DD-RSH-CAM run on NaAg4Br5 (space group I4/mmm), -1.6% biaxial strain in the (001) plane finished: computed VBM–CBM gap = 3.25 eV
SevenNet-0 (machine-learned potential) run on BaPdSbO6 (space group P312) finished: min. optical phonon freq. at Γ (imag. as negative) = 87.75 cm^-1
r2SCAN+D3(BJ)-ATM run on Hg2OS (space group Cm), on the lattice of Cd2OS finished: DOS within ~0.2 eV of EF = 0.042 states/eV per atom
DFT (PBEsol) run on MoAu3Zn2 (space group P4/mmm), on the lattice of MoRh3Zn2 finished: DOS within ~0.2 eV of EF = 0.401 states/eV per atom, polarization-averaged intraband plasma energy = 6.704 eV, Drude plasma frequency for light polarized in the basal plane = 7.386 eV, unscreened plasma frequency along c = 5.073 eV, mean ρ0 × λ over crystal directions = 8.831 10⁻¹⁶ Ω m², basal-plane ρλ = 7.467 10⁻¹⁶ Ω m²
PBEsol+DMFT run on Li2AgAuTiS4 (space group I222) finished: maximum long-time d-shell magnetic moment in the paramagnetic phase = 0.056 μ_B, highest instantaneous on-site magnetic moment of the d electrons = 1.501 μ_B
PBEsol+D3(BJ) run on Zn3S2Te (space group P3m1) finished: orientationally averaged effective hole mass (harmonic average) = 0.246 mₑ
hybrid DFT (HSE06) run on Nb2TaC3 (space group Immm) finished: min. optical phonon freq. at Γ (imag. as negative) = 132.0 cm^-1
EV93 run on NaIn2Br3 (space group Immm) finished: average electron effective mass = 0.50 mₑ
DFT (r2SCAN) run on In5Ga2As7 (space group I-4m2) finished: computed VBM–CBM gap = 0.18 eV
HISS run on KLi2F3 (space group Immm), +1.6% biaxial strain in the (010) plane, other dimensions held (remark: without LO-TO splitting) finished: highest-frequency Γ mode without LO–TO splitting = 457 cm^-1
DFT (PBEsol) run on Hf2S (space group P6_3/mmc), +2.4% biaxial strain in the (10-10) plane finished: cell volume per atom = 19.4 Å^3/atom
hybrid DFT (HSE06) run on FeSi-type PtAl, +1.2% uniaxial strain along [111] finished: cell volume per atom = 14.5 Å^3/atom